DFT results

RPBE on r²SCAN geometries gives the GSFE-curve midpoint (u/b = 0.5, b = 1/6[11-2]) on (111) in random fcc Cu0.75Pd0.25 (unsegregated) (remark: not checked against measurements) a generalized stacking fault energy of 145 mJ/m².

RPBE on r²SCAN geometries predicts that the midpoint of the slip by 1/6[11-2] on (111) in a random fcc Au0.917Pd0.083 alloy (without segregation) (remark: not checked against measurements) has a generalized stacking fault energy of 81.4 mJ/m².

r2SCAN meta-GGA predicts that the GSFE-curve midpoint (u/b = 0.5, b = 1/6[11-2]) on (111) in random fcc Ir0.833Ru0.167 (unsegregated) (remark: not checked against measurements) has a generalized stacking fault energy of 749 mJ/m².

r2SCAN meta-GGA gives the GSFE-curve midpoint (u/b = 0.5, b = 1/6[11-2]) on (111) in random fcc Cu0.833Ga0.167 (unsegregated) (remark: not checked against measurements) a generalized stacking fault energy of 133 mJ/m².

RPBE on r²SCAN geometries predicts that the midpoint of the slip by 1/3[1-100] on (0001) in a random hcp Ru0.667Mo0.333 alloy (without segregation) (remark: not checked against measurements) has a generalized stacking fault energy of 550 mJ/m².

PBEsol on r²SCAN geometries predicts that the GSFE-curve midpoint (u/b = 0.5, b = 1/6[11-2]) on (111) in random fcc Al0.917Li0.083 (unsegregated) (remark: not checked against measurements) has a generalized stacking fault energy of 160 mJ/m².

RPBE on r²SCAN geometries gives the GSFE-curve midpoint (u/b = 0.5, b = 1/6[11-2]) on (111) in random fcc Ag0.5Pd0.5 (unsegregated) (remark: not checked against measurements) a generalized stacking fault energy of 136 mJ/m².

RPBE on r²SCAN geometries gives the midpoint of the slip by 1/6[11-2] on (111) in a random fcc Al0.833Ag0.167 alloy (without segregation) (remark: not checked against measurements) a generalized stacking fault energy of 144 mJ/m².

r2SCAN meta-GGA predicts that a body-centered cubic Mo0.917Nb0.083 random alloy midway through 1/2[1-11] slip on the (110) plane (unsegregated) (remark: not checked against measurements) has a generalized stacking fault energy of 1599 mJ/m².

RPBE on r²SCAN geometries predicts that hcp Ru0.833Rh0.167 random solid solution with the (0001) plane displaced by (1/2)(1/3)[1-100] (unsegregated) (remark: not checked against measurements) has a generalized stacking fault energy of 790 mJ/m².